Rb2Mn2O3(SeO3)2 (R3m) was studied in r2SCAN+U, where its crystallographic density D_x equals 4.39 g/cc.
BiLuBa2O6 (I4/m, no. 87) was studied in r2SCAN, where its crystallographic density D_x equals 8.09 g/cc, its energy relative to competing phases equals -98 meV per atom and its energy of cohesion equals 5.45 eV/atom.
Co2FeMnB2 (Fmm2, no. 42) was studied in r2SCAN, where its crystallographic density D_x equals 7.67 g/cc, its energy relative to competing phases equals 111 meV per atom, its energy of cohesion equals 5.17 eV/atom and its total density of states (TDOS) at E_F equals 0.57 per eV per atom.
Al2PtY (Cmcm, no. 63) was studied in r2SCAN, where its crystallographic density D_x equals 7.38 g/cc, its energy relative to competing phases equals -28 meV per atom, its energy of cohesion equals 5.33 eV/atom and its total density of states (TDOS) at E_F equals 0.33 per eV per atom.
Within r2SCAN+rVV10, BiAuNa2 (Cmme, no. 67) is found to have a crystallographic density D_x of 6.93 g/cc, an energy relative to competing phases of 38 meV per atom and an energy of cohesion of 2.53 eV/atom.
Within PBE, Ta2ZrSi (I41/amd, no. 141) is found to have a crystallographic density D_x of 10.85 g/cc, an energy relative to competing phases of 41 meV per atom, an energy of cohesion of 7.25 eV/atom and a total density of states (TDOS) at E_F of 0.67 per eV per atom.
RhMnGe (Pnma, no. 62) was studied in r2SCAN+rVV10, where its crystallographic density D_x equals 8.69 g/cc, its energy relative to competing phases equals 25 meV per atom, its energy of cohesion equals 4.96 eV/atom and its total density of states (TDOS) at E_F equals 0.25 per eV per atom.
SnHf (P213, no. 198) was studied in r2SCAN, where its crystallographic density D_x equals 10.99 g/cc, its energy relative to competing phases equals 98 meV per atom, its energy of cohesion equals 5.11 eV/atom and its total density of states (TDOS) at E_F equals 0.86 per eV per atom.
Nb2Tc (I4/mmm) was studied in r2SCAN, where its crystallographic density D_x equals 9.41 g/cc, its energy relative to competing phases equals -11 meV per atom, its energy of cohesion equals 6.69 eV/atom and its total density of states (TDOS) at E_F equals 0.41 per eV per atom.
Within PBE, Os4Zr3Si2 (P-62m, no. 189) is found to have a crystallographic density D_x of 12.07 g/cc, an energy relative to competing phases of 75 meV per atom, an energy of cohesion of 7.44 eV/atom and a total density of states (TDOS) at E_F of 0.71 per eV per atom.
SnCrCuSe4 (Imma, no. 74) was studied in r2SCAN, where its crystallographic density D_x equals 5.91 g/cc, its energy relative to competing phases equals -19 meV per atom and its energy of cohesion equals 3.54 eV/atom. Measurements on SnCrCuSe4 (cubic, Fd-3m) find a density of 5.85 g/cm³ (experimental density).
CaF2·5H2O (P1) was studied in r2SCAN, where its crystallographic density D_x equals 1.72 g/cc, its energy relative to competing phases equals 40 meV per atom and its energy of cohesion equals 3.84 eV/atom.